First-principles data

monoclinic Sn3MoF9 [#9] by r2SCAN+U -> E_form -2.50 eV/atom
triclinic Mn2V3Sb(PO4)6 [#1] by r2SCAN+U -> elastic stiffness constant C45 0.7 GPa, elastic stiffness constant C46 10.5 GPa, elastic stiffness constant C56 -0.3 GPa
orthorhombic Mn2OF3 [#63] by r2SCAN+U -> distance between the nearest manganese and oxygen atoms 1.91 angstrom, distance between the nearest manganese and fluorine atoms 2.02 angstrom
rhombohedral Zn2Fe3CrO8 [#166] by GW (G0W0 from r2SCAN) -> calculated minimum vertical gap between the valence and conduction bands 2.27 eV, calculated fundamental gap including spin–orbit effects 2.14 eV, magnitude of the valence-band-edge exchange splitting 0.53 eV, CBM splitting between the two spin channels 1.55 eV, VBM quasiparticle weight Z 0.65, quasiparticle residue at the bottom of the conduction band 0.66
orthorhombic HoWC2 [#62] by r²SCAN -> number of electrons in occupied 5d states per Ho atom 2.1, number of electrons in occupied 5d states per W atom 4.6, number of electrons in occupied 2p states per C atom 3.2, occupied C 2p band center relative to the Fermi level -3.68 eV
hexagonal Nd3NiAlS7 [#173] by r²SCAN -> DOS effective mass md* of the conduction band 5.7 m₀, effective density of states at the conduction band edge at 300 K 3.4e+20 cm⁻³, separation between the lowest conduction band and the next one of the same spin 0.00 eV, hole effective mass mp* 2.8 m₀, hole DOS effective mass 7.2 m₀, effective valence band density of states (300 K) 4.8e+20 cm⁻³
monoclinic Cu8Fe2O5(PO4)4 [#5] by r2SCAN+U -> b-axis hole effective mass 11 m₀
triclinic C15H14O4S [#2] by r2SCAN+rVV10 -> avg. Bader vol. (C) 10.2 Å^3, avg. Bader vol. (H) 6.2 Å^3, avg. Bader vol. (O) 17.2 Å^3, avg. Bader vol. (S) 6.8 Å^3
orthorhombic NbMoGe [#62] by r²SCAN -> bare intraband plasma frequency ħω_p 3.68 eV, minimum Drude plasma frequency over polarization directions 3.11 eV, energy of the lowest plasmon mode 20.94 eV, opaque-surface solar absorptance α_sol 41 %, T_lum (film thickness 10 nm) 20 %, width of the hyperbolic region 0.00 eV
monoclinic Sc4TiO4Se4 [#12] by r²SCAN -> DOS effective mass md* of the conduction band 0.59 m₀, effective density of states at the conduction band edge at 300 K 1.2e+19 cm⁻³, energy separation to the next conduction band 1.17 eV, hole effective mass mp* 0.35 m₀, hole DOS effective mass 1.0 m₀, effective valence band density of states (300 K) 2.5e+19 cm⁻³
orthorhombic La2NiIrGe4 [#38] by r²SCAN -> N(EF) including spin-orbit coupling 0.47 per eV per atom
TlCrSnBr6 [P312] by HSE -> calculated Eg 1.86 eV